r²SCAN run on Cd2SeO in P-4m2, #115 (remark: doubtful: the cell and its end members may not have kept one structure) finished: mixing enthalpy with respect to F-43m CdSe and F-43m CdO = 91.87 meV atom⁻¹